ωB97X-D3(BJ) run on the transition state of the gas-phase protolysis In(CH3)2Cl + HCl → In(CH3)Cl2 + CH4, singlet path finished: imaginary-mode wavenumber (magnitude) = 1062 cm⁻¹, Hirshfeld group charge Q of the atoms originating from the first reactant = 0.07 e
RPBE//rev-vdW-DF2 run on dissociation of adsorbed CH3F into adsorbed CH3 and F on Mo/Si-terminated tetragonal MoSi2(110) finished: transition-state energy relative to the adsorbed reactant = 0.87 eV, transition-state energy referenced to the vapour-phase reactant = 0.91 eV
HSE06 hybrid DFT run on wurtzite beryllia (P6_3mc, #186), Ag interstitial (remark: the guest may have taken a host atom's site) finished: nearest-neighbour Ag–O distance, charge state 0 = 2.02 Å, nearest-neighbour Ag–O distance, charge state -1 = 2.02 Å
HSE06 hybrid DFT run on interstitial H in amorphous In-Si oxide (In:Si = 14:1), mean over sites (remark: a learned potential made the glass; not checked against measurements; the RPA puts such levels lower in energy) finished: level depth EC − ε(+1/-1) with charge -1 limited to the hydride form = -1.43 eV
ωB97M-V/SMD//B3LYP-D4 run on cleavage of the Ge-H bond of GeH2(SiH3)-H (a cluster model of SiGe) by F⁻ with NH4⁺ in aqueous solution, 3 further explicit waters, etchant at 1 mol/L, its parts already together, direct path with no adduct (remark: this method missed its lab check; the change with temperature is unreliable; ωB97M-V's barriers for Ge and SiGe are far above those from measured etch rates) finished: Gibbs free energy barrier at 80 °C (largest rise from the reactants or any preceding minimum) = 152.3 kJ/mol, log10 of the Eyring rate constant per bond (s⁻¹) at 80 °C and 1 M preassociated etchant = -9.7
r2SCAN ΔSCF on r2SCAN+rVV10 geometries run on bare cubic TaN(100), distorted, N atom (bonded to 2 H and N, and to Ta of the surface; one of 2 alike) of intact adsorbed N2H4, coverage 0.65 per nm² (remark: not checked against measurements; the thin slab distorts; the surface is metastable, as it has a lower form; the slab is probably too thin, so it may be 0.4 eV off) finished: N 1s CLS (reference: N bonded to 2 H and N in N2H4 gas, adsorbate-free surface WF added) = -0.81 eV, nitrogen 1s binding energy shift excluding final-state relaxation (measured from N with 2 H and one N as bonded neighbours in N2H4 vapour, aligned to the vacuum level by adding the adsorbate-free work function) = 3.02 eV, screening contribution to the N 1s binding energy shift with respect to N bound to 2 H and N in gaseous N2H4 (adsorbate-free surface work function added) = -3.83 eV
HSE06 ΔSCF on r2SCAN+rVV10 geometries run on fully Cl-covered Si(111) (one terminal Cl per top Si), O atom (in C4H10AlO; bonded to C and Al) of reacted AlMe2(OiPr) (split into C4H10AlClO (with Cl from the slab, with no bond to the surface) and CH3 (on Si)), coverage 0.87 per nm² (remark: not checked against measurements; other products may be lower) finished: ΔEB(O 1s) relative to gas-phase Al(CH3)2(OiPr) (O bonded to C and Al) = -0.46 eV
r2SCAN meta-GGA run on β-Ga2O3 (space group C2/m) doped with 6.3×10²⁰ cm⁻³ Pb substituting for 1.67% of the Ga, periodic array of neutral dopants, site beside 6 O, at the undoped r2SCAN lattice, site symmetry m, no spin-orbit coupling (remark: not checked against measurements; another form is close in energy, and other methods may prefer it) finished: theoretical mean energy of the in-gap dopant band (majority spin, VBM = 0) = 2.17 eV, theoretical low-energy edge of the spin-majority impurity band (IB) in the forbidden gap, measured from the VB top = 2.05 eV, theoretical energy above Ev of the top of the majority-spin impurity band in the band gap = 2.20 eV, proportion of majority-spin in-gap impurity band states occupied by electrons = 100 %, Pb contribution to the majority-spin impurity band in the band gap = 37 %, in-gap IB weight on the NN atoms of Pb (majority spin, ↑) = 49 %
harmonic transition-state theory on rev-vdW-DF2 run on reaction Al(N(CH3)2)* → Al* + N(CH3)2* on Al/Rh-terminated RhAl(110) precovered with 4.0 Cl per nm², 1.01 nm² cell (remark: this method missed its lab check on clean surfaces' barriers; the barrier may be too high, as the path starts above the reactants' lowest state; the layer rearranges into a higher form than its reference, and a lower one may exist) finished: log10 k_fwd (s⁻¹) at 200 °C = -5.2, log10 k_fwd (s⁻¹) at 300 °C = -2.2, log10 k_fwd (s⁻¹) at 400 °C = -0.1
HSE06 hybrid DFT run on alpha-quartz silicon dioxide (P3_221, #154), complex of a S-on-O substitution and a Zr-on-Si substitution, charge +3, spin 1/2, about C1 symmetry, nucleus: Si with 3 O at 1.59 Å and 1 S at 2.34 Å, 2.34 Å from the atom with the most spin (remark: the isotropic part lacks core polarization) finished: ²⁹Si HFC Axx (principal value of smallest magnitude) = 19.0 MHz, ²⁹Si A-tensor principal component of second-largest magnitude = 19.5 MHz, ²⁹Si HF tensor principal value Aii (largest in magnitude) = 21.3 MHz
r2SCAN molecular dynamics run on clean (111)-oriented rhodium surface, recoil ejection of Rh from the surface, kick along the outward normal to the Rh atom, which has 9 Rh-Rh bonds to the surface and is outermost, 0.75 nm² cell at 0 K, one trajectory after a recoil of 7.48 eV finished: Rh rise (t = 15 fs) = 0.55 Å, Rh rise (t = 30.61 fs) = 1.09 Å, Rh rise (t = 44.8 fs) = 1.53 Å, Rh rise (t = 64.11 fs) = 2.07 Å, Rh rise (t = 83.07 fs) = 2.51 Å, Rh rise (t = 110.9 fs) = 3.04 Å
r2SCAN+rVV10 with HSE06 band edges run on Bi3SbTe6 (R-3m, #166), Ru interstitial, an ordered alloy, with the pure elements as reservoirs (remark: a lower state may be missing; not checked against measurements) finished: defect formation energy with EF halfway between the VBM and CBM = 1.62 eV, energetically most favorable charge state, Fermi level halfway between VBM and CBM = 2 e
PBE0-D3(BJ)//ωB97X-D3(BJ) run on gas-phase dissociative ionization e⁻ + Se(OH)(OtBu) → Se(OtBu) + OH⁺ + 2 e⁻ (remark: not checked against measurements) finished: thermochemical onset at 0 K = 15.73 eV
PBE0-D3(BJ)/SMD//B3LYP-D4 run on reaction H2O + Si(OH)3(Si(GeH3)(SiH3)2) → Si(OH)4 + SiH(GeH3)(SiH3)2 in aqueous solution, undissociated molecules at 1 mol/L in pure water, no explicit solvent (remark: checked against only a few measurements) finished: ΔG of reaction (25 °C) = -95.5 kJ/mol
DFT (PBEsol) run on amorphous InGaZnO4 with 6.9 OH/nm², band of the Ga-O stretch of OH bonded to Ga (mixed with the bend of OH bonded to two Zn; the lower in wavenumber of 2 such; one mode per cell) at the reacting site before the step O-HfCl3* + H2O → O-HfCl2(OH)* + HCl (earlier: HfCl4 binds at O-H and loses Cl as HCl), 1.2 nm² cell (remark: not checked against measurements; one small patch, and a learned potential made the glass; other bonds also changed, which the equation doesn't show) finished: infrared band strength per cell for out-of-plane polarisation = 4.1 km/mol
r2SCAN+rVV10//rev-vdW-DF2 run on atomic H adsorbed on Si-terminated TaSi2(10-12) precovered with 13.8 H per nm², 1.53 nm² cell (remark: the same calculation in rev-vdW-DF2 missed its lab check on clean surfaces; the surface itself rearranges) finished: ΔEf (vs. H2(g)) = -0.15 eV, adsorption energy penalty vs. the clean surface (positive = weaker binding) = 0.31 eV